DFT results

compound; method; remark; result
a-Ga₀.₂₉In₀.₂₉Sn₀.₂₉Zn₀.₁₃O₁.₅₈; r2SCAN+rVV10; a learned potential made the glass; "harmonic heat capacity (100 K) 0.176 J/(g K); harmonic heat capacity (150 K) 0.259 J/(g K); harmonic heat capacity (200 K) 0.323 J/(g K); harmonic heat capacity (250 K) 0.371 J/(g K); harmonic heat capacity (300 K) 0.406 J/(g K); harmonic heat capacity (400 K) 0.450 J/(g K)"
a-Se₀.₉₁Ga₀.₀₉; r2SCAN+rVV10; a learned potential made the glass; "harmonic heat capacity (100 K) 0.230 J/(g K); harmonic heat capacity (150 K) 0.269 J/(g K); harmonic heat capacity (200 K) 0.288 J/(g K); harmonic heat capacity (250 K) 0.299 J/(g K); harmonic heat capacity (300 K) 0.304 J/(g K); harmonic heat capacity (400 K) 0.311 J/(g K)"
a-CH (atomic ratio C:H = 91:9, ρ = 2.375 g/cm³); r2SCAN+rVV10; a learned potential made the glass; "harmonic heat capacity (500 K) 1.32 J/(g K); harmonic heat capacity (600 K) 1.51 J/(g K)"
a-Ti₀.₇₄Nb₀.₂Ta₀.₀₆O₂.₁₃; r2SCAN+rVV10; a learned potential made the glass; "harmonic heat capacity (500 K) 0.695 J/(g K); harmonic heat capacity (600 K) 0.721 J/(g K)"
amorphous Si59C41 at 2.348 g/cm³; r2SCAN+rVV10; a learned potential made the glass; "harmonic heat capacity (100 K) 0.208 J/(g K); harmonic heat capacity (150 K) 0.383 J/(g K); harmonic heat capacity (200 K) 0.536 J/(g K); harmonic heat capacity (250 K) 0.661 J/(g K); harmonic heat capacity (300 K) 0.758 J/(g K); harmonic heat capacity (400 K) 0.891 J/(g K)"
amorphous Si10As5Te50S35; r2SCAN+rVV10; "a learned potential made the glass; the alloy has partly unmixed"; "harmonic heat capacity (500 K) 0.295 J/(g K); harmonic heat capacity (600 K) 0.298 J/(g K)"
W₀.₄₉Zn₀.₂₉Al₀.₂₂ metallic glass; DFT (r2SCAN); "a learned potential made the glass; some cells are partly ordered"; "harmonic heat capacity (100 K) 0.134 J/(g K); harmonic heat capacity (150 K) 0.169 J/(g K); harmonic heat capacity (200 K) 0.186 J/(g K); harmonic heat capacity (250 K) 0.196 J/(g K); harmonic heat capacity (300 K) 0.202 J/(g K); harmonic heat capacity (400 K) 0.208 J/(g K)"
amorphous aluminum magnesium silicon zirconium oxynitride (Al₀.₃Mg₀.₂₈Si₀.₂₇Zr₀.₁₅O₀.₆₂₈N₀.₆₂₈); r2SCAN+rVV10; a learned potential made the glass; "harmonic heat capacity (100 K) 0.211 J/(g K); harmonic heat capacity (150 K) 0.359 J/(g K); harmonic heat capacity (200 K) 0.486 J/(g K); harmonic heat capacity (250 K) 0.590 J/(g K); harmonic heat capacity (300 K) 0.671 J/(g K); harmonic heat capacity (400 K) 0.784 J/(g K)"
amorphous silicon aluminum boron oxynitride (Si₀.₆₈Al₀.₂₆B₀.₀₆O₀.₈₂₆N₀.₆₇₆); r2SCAN+rVV10; a learned potential made the glass; "harmonic heat capacity (500 K) 0.986 J/(g K); harmonic heat capacity (600 K) 1.05 J/(g K)"
amorphous Si71Al23B6 oxide; r2SCAN+rVV10; a learned potential made the glass; "harmonic heat capacity (100 K) 0.265 J/(g K); harmonic heat capacity (150 K) 0.419 J/(g K); harmonic heat capacity (200 K) 0.550 J/(g K); harmonic heat capacity (250 K) 0.661 J/(g K); harmonic heat capacity (300 K) 0.753 J/(g K); harmonic heat capacity (400 K) 0.894 J/(g K)"
Fe₀.₇Si₀.₂P₀.₀₅Zr₀.₀₅ metallic glass; DFT (r2SCAN); a learned potential made the glass; "harmonic heat capacity (500 K) 0.470 J/(g K); harmonic heat capacity (600 K) 0.476 J/(g K)"
a-Te₀.₆₄Ge₀.₂₉Sb₀.₀₇; r2SCAN+rVV10; a learned potential made the glass; "harmonic heat capacity (500 K) 0.222 J/(g K); harmonic heat capacity (600 K) 0.223 J/(g K)"